Calculated properties

DFT (r2SCAN) run on rhombohedral Br3 In1 K1 [R-3, #148] finished: calculated density = 3.605 g/cm³, average nearest-neighbor distance = 2.878 angstrom, a-axis lattice constant = 8.166 angstrom, c = 18.84 angstrom, Br-site bond distance averaged over the first neighbor shell = 2.706 angstrom
DFT (r2SCAN) run on orthorhombic Al5 Sn1 Sr4 [Amm2, #38] finished: calculated density = 3.253 g/cm³, average nearest-neighbor distance = 2.954 angstrom, a-axis lattice constant = 4.527 angstrom, lattice parameter b = 4.822 angstrom, c = 28.25 angstrom, average Sn-site bond length (3 nearest neighbors) = 2.693 angstrom
DFT (r2SCAN) run on orthorhombic Ag4 Fr3 Rb1 [Pmmm, #47] finished: calculated density = 5.619 g/cm³, average nearest-neighbor distance = 3.798 angstrom, a-axis lattice constant = 4.429 angstrom, lattice parameter b = 6.296 angstrom, c = 12.57 angstrom, Ag-site bond distance averaged over the first neighbor shell = 4.009 angstrom
DFT-PBEsol run on orthorhombic Ge1 Mn4 Os1 [Cmmm, #65] (remark: doubtful) finished: calculated density = 11.20 g/cm³, average nearest-neighbor distance = 2.484 angstrom, a-axis lattice constant = 3.652 angstrom, lattice parameter b = 10.80 angstrom, c = 3.631 angstrom, average Os-site bond length (12 nearest neighbors) = 2.603 angstrom